Q: What does r²SCAN ΔSCF on r²SCAN+rVV10 geometries give for a surface O atom (bonded to 3 Hf, and to Nb of the adsorbate; 0.4 Å below the adsorbate-free surface's top heavy atom) beside reacted NbCl5 (split into Cl4Nb (on Hf and O) and Cl (on Hf)) on clean m-HfO2(-111) (coverage 0.76 per nm²) (remark: its lab check passed, but had no case like this; other products may be lower)?
A: The O 1s core ionization energy (relative to the vacuum level of the surface with no adsorbate, calibrated using one experimental peak) is 535.90 eV, the E_B(O 1s) − E_B(substrate O 1s) is 0.41 eV, the initial-state contribution to the O 1s core-level shift relative to the substrate peak is 0.51 eV and the relaxation contribution to the O 1s chemical shift with respect to the substrate peak is -0.10 eV.

Q: What does PBEsol ΔSCF on r²SCAN+rVV10 geometries give for an O atom (in C9H24N3O3Zr; bonded to 2 O) of the adsorbed product of the step O-Zr(NEtMe)3* + O3 → O-Zr(NEtMe)2(NMeCHMe-OOOH)* (earlier: Zr(NEtMe)4 binds at O-H and loses NEtMe as HNEtMe) on α-cristobalite SiO2(101) with 4.9 Q³ silanols/nm² (coverage 0.61 per nm²) (remark: its lab check passed, but had no case like this; the product may have lower forms; less sure, as electrons probably drifted into a level that the hole pulls down)?
A: The O 1s core ionization energy (relative to the vacuum level of the surface with no adsorbate, calibrated using one experimental peak) is 540.16 eV and the E_B(O 1s) − E_B(substrate O 1s) is 2.22 eV.